Calculated properties

According to LDA, orthorhombic CaH2 (010) (3.5 Å film) (remark: doubtful: it includes the strain energy of another functional's geometry) has a surface energy of 0.7 J/m2.

At the EAM (force field) level, AlCu2Ti (110) (P4mm) (8.3 Å film) shows a surface energy of 1.3 J/m2.

According to LDA, MnCoAs2 (100) (Pmn21) (5.2 Å film) (remark: doubtful: it includes the strain energy of another functional's geometry) has a surface energy of 1.8 J/m2.

At the GGA-PBE level, the (110) surface of NbAs (I41md) (4.9 Å film) (remark: doubtful: it includes the strain energy of another functional's geometry) shows a surface energy of 1.4 J/m2.

According to GGA-PBE, CrGeTe2 (100) (Pnnm) (6.8 Å film) has a surface energy of 0.3 J/m2.

According to GGA-PBE, the (100) surface of CsLiBr2 (P4/nmm) (10.5 Å film) has a surface energy of 0.1 J/m2.

At the GGA-PBEsol level, the (11-20) surface of WMoN (R3m) (4.3 Å film) shows a surface energy of 3.1 J/m2.

At the SevenNet-0 (machine-learned potential) level, the (010) surface of RuNiSi2 (Pmn21) (10.9 Å film) shows a surface energy of 1.8 J/m2.

Experiment gives Fe (Im-3m) a mean surface energy of 2.17 J/m². At the EAM (force field) level, bcc Fe (110) (10.0 Å film) shows a surface energy of 1.4 J/m2.

At the Stillinger-Weber (force field) level, Cd6Te5Se (10-10) (P31m) (20.8 Å film) shows a surface energy of 0.6 J/m2.

According to PET-MAD-S 1.6 (machine-learned potential), NbWSi4 (001) (I41/amd) (4.0 Å film) has a surface energy of 2.0 J/m2.

According to PET-OMat-S (machine-learned potential), ilmenite-type SnZnO3 (0001) (R-3) (19.1 Å film) has a surface energy of 0.4 J/m2.

Measurements on TiO2 (brookite, Pbca) find a mean surface energy of 1 J/m² (calorimetry). According to optB88-vdW, the (010) surface of brookite (TiO2) (9.3 Å film) (remark: doubtful: it includes the strain energy of another functional's geometry) has a surface energy of 1.3 J/m2.

In experiments on ZrO2 (amorphous), the mean surface energy is 0.7 J/m² (surface enthalpy, derived from calorimetric data). At the SevenNet-0 (machine-learned potential) level, cotunnite-type ZrO2 (001) (12.9 Å film) shows a surface energy of 0.9 J/m2.

At the r²SCAN level, the (110) surface of rock-salt ScS (Fm-3m) (5.5 Å film) shows a surface energy of 1.1 J/m2.

According to LDA, SnNi2LaSi (100) (I4mm) (8.5 Å film) (remark: doubtful: it includes the strain energy of another functional's geometry) has a surface energy of 1.4 J/m2.

At the WC level, zircon-type BNbO4 (110) (8.7 Å film) shows a surface energy of 1.6 J/m2.

According to LDA, Al3Ru2 (001) (I4/mmm) (14.3 Å film) has a surface energy of 1.4 J/m2.

At the EAM (force field) level, the (001) surface of MgAl (P2/m) (22.7 Å film) shows a surface energy of 0.6 J/m2.

According to PET-OMat-S (machine-learned potential), AlZnMn2 (110) (P4/mmm) (5.8 Å film) has a surface energy of 1.7 J/m2.

At the AM05 level, the (100) surface of HfO2 (Pca21) (10.4 Å film) (remark: doubtful: it includes the strain energy of another functional's geometry) shows a surface energy of 1.5 J/m2.

At the PET-OMat-S (machine-learned potential) level, CoIrSi2 (100) (P21) (4.6 Å film) shows a surface energy of 1.6 J/m2.

According to PET-MAD-S 1.6 (machine-learned potential), gamma-MoC (11-20) (10.2 Å film) has a surface energy of 3.5 J/m2.

According to GGA-PBE, Mo2WSi6 (001) (C222) (6.6 Å film) (remark: doubtful: it includes the strain energy of another functional's geometry) has a surface energy of 2.0 J/m2.

According to PET-OMAD-S (machine-learned potential), AgNaClBr (11-20) (R3m) (6.1 Å film) has a surface energy of 0.2 J/m2.

According to PET-OMat-S (machine-learned potential), the (11-20) surface of CuPt-ordered InGaAs2 (R3m) (4.2 Å film) has a surface energy of 0.4 J/m2.

According to GGA-PBE, Al3Cu (110) (P4/mmm) (5.9 Å film) (remark: doubtful: it includes the strain energy of another functional's geometry) has a surface energy of 1.1 J/m2.

At the GGA-PBEsol level, the (11-20) surface of NiCuAl3 (P3m1) (6.1 Å film) shows a surface energy of 1.6 J/m2.

According to r²SCAN, AlGaAsSb (11-20) (P3m1) (4.2 Å film) (remark: doubtful: it includes the strain energy of another functional's geometry) has a surface energy of 0.5 J/m2.

At the SCAN level, CuAsN2 (110) (I-42d) (6.4 Å film) (remark: doubtful: it includes the strain energy of another functional's geometry) shows a surface energy of 0.9 J/m2.

At the MACE-MPA-0 (machine-learned potential) level, PbCdPt (110) (F-43m) (6.9 Å film) shows a surface energy of 0.5 J/m2.

At the PET-OMat-S (machine-learned potential) level, the (11-20) surface of TaNbC2 (P-6m2) (4.5 Å film) shows a surface energy of 2.4 J/m2.